Calculated properties

Compound & System & Functional & Remark & ΔE$_B$(Si 2p) referenced to the mean E$_B$ inside the Si without the defect [eV] & Si 2p binding energy shift due to initial-state effects, relative to the line averaged over the silicon interior before the defect is introduced [eV] & Final-state relaxation part of the Si 2p chemical shift vs. the average line inside defect-free silicon [eV] \\
\hline
model 3 of the SiO$_2$/Si(001) interface & Si atom (bonded to 2 O at 1.63 to 1.64 Å and 2 Si at 2.28 to 2.33 Å; 1.8 Å from the defect's centre; 0.8 Å into the Si from the interface) at a regular Si-Si bond with added H (charge +1; 1.1 Å into the Si from the interface) in a stack & PBEsol ΔSCF on HSE06 geometries & atoms' shifts narrowly missed their lab check; one small model of the interface; the named bond stays whole, and another breaks; the frozen core made Si's shifts 12% too large in test molecules & 1.89 & 1.17 & 0.72 \\